DFT results

| formula | symmetry | theory | remark | energy of mixing ΔE$_{mix}$ (reference states: Ga$_2$SeSTe and Al$_2$SeSTe, both in space group Cc) [meV atom⁻¹] |
|---|---|---|---|---|
| Al$_3$GaSe$_2$S$_2$Te$_2$ | P1 | MS-PBEl | doubtful: it includes the strain energy of another functional's geometry | 4.223 |